First-principles data

Formula & Symmetry & System & Method & Remark & Highest optical phonon frequency at Γ [cm^-1] \\
\hline
GeSiC2 & P-6m2 & +1% uniaxial strain along [1-100] & rev-vdW-DF2 & without LO-TO splitting & 900 \\
Zr$_5$Zn & P$\bar{6}$2m & - & PET-MAD-S 1.6 (machine-learned potential) & without LO-TO splitting & 183 \\
Ca2InPN4 & Pmn21 & - & r²SCAN+D4 & without LO-TO splitting & 938 \\
FrInO$_2$ & I$\bar{4}$2d & - & r2SCAN & without LO-TO splitting & 687 \\
KHCl$_2$ & R$\bar{3}$m & - & BEEF-vdW & without LO-TO splitting & 768 \\
LaPdCuZn & R3m & (11$\bar{2}$0) biaxial strain, ε = -1.2% & PET-OMat-S (machine-learned potential) & without LO-TO splitting & 199 \\
Cs2RbIrCl6 & Fm-3m & - & vdW-DF-cx & without LO-TO splitting & 352 \\
Sn3PtS6Se2 & P3m1 & +1.2% uniaxial strain along [11-20] & rVV10 & without LO-TO splitting & 323 \\
Hf$_5$Cd & P4/mmm & +1% [100] uniaxial strain & SevenNet-l3i5 (machine-learned potential) & without LO-TO splitting & 128 \\
NbW$_2$Si$_6$ & C222 & - & PET-OMat-S (machine-learned potential) & without LO-TO splitting & 417 \\
Ru$_3$AlNi$_2$ & P3m1 & - & r2SCAN & without LO-TO splitting & 375 \\
KNaCdS2 & I-4m2 & - & r2SCAN & without LO-TO splitting & 296 \\
CaAuZn$_2$Sn & I4mm & - & PBEsol & without LO-TO splitting & 176 \\
Cd$_5$ZnSe$_2$Te$_4$ & P3m1 & - & Stillinger-Weber (force field) & without LO-TO splitting & 266 \\
Ti$_8$Fe$_2$ZnCd & I4/mmm & -0.75% [001] uniaxial strain & PBEsol & without LO-TO splitting & 342 \\
InAlBSb$_3$ & Pmn2$_1$ & - & r2SCAN & without LO-TO splitting & 524 \\
NbNi & P4/mmm & - & LDA & without LO-TO splitting & 245 \\
YAgS$_2$ & P2$_1$2$_1$2$_1$ & - & PBEsol & without LO-TO splitting & 332 \\
TaMnIrAl & F$\bar{4}$3m & [111] axis strained by +1.5%, remaining dimensions unchanged & LDA & without LO-TO splitting & 315 \\
HfSi$_2$ & P6$_2$22 & - & r2SCAN & without LO-TO splitting & 350 \\
CoGeN2 & P63/mmc & - & HSE06 & without LO-TO splitting & 755 \\
Na$_2$Sn$_2$O$_5$ & C2/m & - & MACE-MPA-0 (machine-learned potential) & without LO-TO splitting & 750 \\
Sc3NiCu2 & Cmmm & - & PBEsol & without LO-TO splitting & 241 \\
GeGa2O4 & Ama2 & +2% biaxial strain in the (010) plane, other dimensions held & PBEsol & without LO-TO splitting & 828 \\